{"compound": "LaPO₄ (lanthanum phosphate)", "space_group": "P2₁/c", "system": "neutral vacancy on the La sublattice (V(La)), 24-site supercell", "method": "r2SCAN meta-GGA", "net spin magnetisation per cell [μB]": 3, "highest spin magnetic moment among all atomic sites [μB]": 0.425}
{"compound": "Al2O3", "space_group": "P63/mmc", "system": "neutral Al vacancy (6-fold site), 40-atom cell", "method": "PBEsol+SOC", "net spin magnetisation per cell [μB]": 2.996, "highest spin magnetic moment among all atomic sites [μB]": 0.382, "maximum absolute local orbital moment [μB]": 0.004}